First-principles data

crystal & symmetry & case & method & remark & result \\
\hline
Al1 B4 P4 Sb1 & No. 44 & - & r2SCAN meta-GGA & - & formation energy -0.18 eV/atom \\
VTa4NbC6 & P3m1 & - & optB86b-vdW & - & density of states within about 0.4 eV of the Fermi level 0.375 states/eV per atom \\
As2 Ca2 K1 Rb1 & No. 99 & - & PET-OMat-S (machine-learned potential) & without LO-TO splitting & highest zone-center phonon frequency 214 cm-1 \\
Ga1 In3 P2 Sb2 & No. 5 & under biaxial strain of +2% in the (100) plane & DFT (PBEsol) & - & lowest optical phonon at the zone centre (negative if imaginary) 50.35 cm⁻¹ \\
Hf1 N4 Nb1 Zr2 & No. 25 & - & r2SCAN+rVV10 & - & density of states within about 0.2 eV of the Fermi level 0.359 states/eV per atom \\
CuAlTe2 & Pm & - & MS1 & - & hole mass (harmonic mean over directions) 0.333 m_e \\
C3 Ta1 V1 W1 & No. 146 & - & DFT (PBEsol) & - & bulk modulus 333 GPa \\
Ba4Ga4Al3Si & I-42m & - & PBEsol+D3(BJ) & doubtful: it includes the strain energy of another functional's geometry & energy of mixing from BaGaAl and BaGaSi in the P4/nmm structure 13.83 meV/atom \\
Al1 As3 B2 & No. 119 & at p = 7.5 GPa & MVS & - & calculated band gap 1.00 eV \\
YAu & Cmcm & - & DFT-LDA & - & calculated band gap 0.00 eV \\
Al1 Ga1 Pt2 Sr1 & No. 119 & - & HSE06 hybrid DFT & - & lowest optical phonon at the zone centre (negative if imaginary) 94.23 cm⁻¹ \\
ilmenite cadmium metastannate & No. 148 & under biaxial strain of +1.2% in the (101̄0) plane & DFT-LDA & - & volume 12.8 Å³/atom \\